Calculations on Sn$_2$ZnS$_2$Se [Cmc2$_1$, orthorhombic] with MACE-MPA-0 (machine-learned potential) (remark: without LO-TO splitting) yield a top zone-centre optical mode of 278 1/cm.
With PBEsol, we obtain for Ge5SnS5Se [P3m1] (-4.5% biaxial strain in the (10-10) plane, other dimensions held) a mean nearest-neighbour distance of 2.607 angstrom, a minimum distance from Sn to its nearest neighbors of 2.759 angstrom and a distance from tin to the furthest atom in its first coordination sphere of 2.796 angstrom.
With CHGNet 0.3.0 (machine-learned potential), we obtain for BaCoNi3O8 [R-3m] a Hill-averaged shear modulus G$_H$ of 20.19 GPa, a Young's modulus (Voigt–Reuss–Hill average) of 55.32 GPa, an elastic tensor component C$_{11}$ of 138.5 GPa, an elastic tensor component C$_{12}$ of 69.68 GPa, an elastic tensor component C$_{13}$ of 38.26 GPa and an elastic tensor component C$_{33}$ of 93.58 GPa.
Calculations on Pb5Cd2Se2Te5 [R3m] with TPSSh yield a theoretical band gap of 0.74 eV.
Calculations on GaAlNSb [P3m1, trigonal] with LDA yield a theoretical band gap of 0.00 eV.
Calculations on Ba$_5$Bi$_2$OSe [P4/mmm, tetragonal] with HSE06 yield a bulk modulus B of 34 GPa.
Calculations on Li9NS3 [Pm-3m] with PBEsol yield a ΔE$_f$ of -1.08 eV per atom.
Calculations on MgSnSb2 [I-42d] with PET-OMAD-S (machine-learned potential) yield a ΔE$_f$ of -0.10 eV per atom.
Calculations on MnB4 [Pnnm] (+1.5% uniaxial strain along [001]) with v2-sregTM yield a net magnetization of 0.12 μB/atom.
With PET-OMat-S (machine-learned potential), we obtain for IrNiCu2 [C2/m] (-2% biaxial strain in the (100) plane) a strain-induced change in total energy of 13.44 meV atom⁻¹ and a mean in-plane stress σ$_∥$ (positive = tensile) of -9.117 GPa.
With PET-OMat-S (machine-learned potential), we obtain for CrPd12 [Im-3] (remark: not the ground state) a bulk modulus B of 166 GPa.
Calculations on SrSbAsO$_6$ [P$\bar{3}$1m, trigonal] with LDA (VWN) (remark: doubtful: it includes the strain energy of another functional's geometry) yield a total-energy difference E − E(ordered P312) of 28.53 meV atom⁻¹.